First-principles data

compound	space group	functional	ΔE_f [eV atom⁻¹]
trigonal InGaN2	P3m1	PBEsol	-0.25